triclinic C₆H₆In₂F₂O₄ (P1̄, triclinic), at 2 GPa / AK13 / theoretical E_gap: 3.74 eV
orthorhombic BeCd₃Se₂Te₂ (Pmm2, orthorhombic), on the lattice of BeZn3Se2Te2 / hybrid DFT (HSE06) / theoretical E_gap: 2.12 eV
orthorhombic PbSnSeTe (Pmm2, orthorhombic), +1.2% biaxial strain in the (001) plane / DFT (r2SCAN) (remark: doubtful: the gap is so narrow that the bands may be crossed or inverted) / theoretical E_gap: 0.06 eV
tetragonal Ti₂Rh (I4/mmm, tetragonal), at 10 GPa / hybrid DFT (HSE06) / theoretical E_gap: 0.00 eV; vs expt.: Ti2Rh (phase not stated) at ambient pressure: band gap 0 eV (a metal, no gap)
rhombohedral LaInH₆ (R3̄m, rhombohedral) / optB86b-vdW / theoretical E_gap: 0.00 eV
orthorhombic C₄H₁₆Cl₆N₂Pt (Immm, orthorhombic), -2.4% uniaxial strain along [100], other dimensions held / B3LYP / theoretical E_gap: 3.87 eV
tetragonal Ba₂Al₂O₅ (P4/mmm, tetragonal) / DFT (LDA) / theoretical E_gap: 0.99 eV
orthorhombic PbGaBO₄ (Pnma, orthorhombic) / PBEsol+D3(BJ) / theoretical E_gap: 3.13 eV
triclinic C₁₈H₁₄O₂S₂ (P1̄, triclinic), at 4 GPa / HSEsol / theoretical E_gap: 0.97 eV
Mn4Ir3PtSn4 (P-43m), spins up-up-down-down / BLYP / theoretical E_gap: 0.00 eV
hexagonal Co₂Au₂InSb (P6̄m2, hexagonal) / rMGGAC / theoretical E_gap: 0.00 eV
Mg2ZnHgSe4 (Cm), +2% uniaxial strain along [100], other dimensions held / hybrid DFT (HSE06) / theoretical E_gap: 1.87 eV
monoclinic GdY₃Al₄O₁₂ (Pm, monoclinic) / hybrid DFT (HSE06) / theoretical E_gap: 7.32 eV
orthorhombic Ta₅VPtSb (Pmm2, orthorhombic) / r2SCAN+rVV10 / theoretical E_gap: 0.00 eV
tetragonal MnFe₄Al₃ (P4/mmm, tetragonal), +1% uniaxial strain along [001] / DFT-PBEsol / theoretical E_gap: 0.00 eV
triclinic SnSi₃As₄S₄ (P1, triclinic) / r2SCAN+D3(BJ) / theoretical E_gap: 1.16 eV
In2AlN3 (Cm) / DFT (LDA) / theoretical E_gap: 0.64 eV
monoclinic InAl₃N₄ (Pm, monoclinic), +3% biaxial strain in the (001) plane, other dimensions held / HSE06@PBE / theoretical E_gap: 3.03 eV
HfMoSn2S8 (C2/m), +1.6% biaxial strain in the (001) plane, other dimensions held / DFT-PBEsol / theoretical E_gap: 0.00 eV
triclinic C₁₆H₄Cl₄N₄ (P1̄, triclinic), at 1.5 GPa / r2SCAN+D3(BJ) / theoretical E_gap: 1.64 eV
orthorhombic C₂Cl₄N₃P (Cmcm, orthorhombic), at 2 GPa / DD-PBE0 / theoretical E_gap: 5.94 eV
ScWCo (Imma) / PBEsol+DMFT / theoretical E_gap: 0.00 eV
hexagonal CsSrCO₃F (P6̄m2, hexagonal), -3% biaxial strain in the (11-20) plane, other dimensions held / DD-PBE0 / theoretical E_gap: 8.26 eV
trigonal Sn₅SiGe₆ (P3m1, trigonal), -1% biaxial strain in the (0001) plane / AM05 / theoretical E_gap: 0.00 eV